Simulation summary

PBEsol on r2SCAN+rVV10 geometries gives a free-standing (111) slab of monoclinic (P21/c) HfO2 with 6 cation layers (clean surfaces, 2 Al substituting for Hf and 1 O vacancy per 49 Å² cell, dopants in the surface cation layer) (remark: not checked against measurements) a ΔE_sol vs. corundum and monoclinic HfO2 of 0.648 eV per Al and a dopant-induced shift in the vacuum-level step ΔE_vac (dopant side minus far side) of 0.23 eV.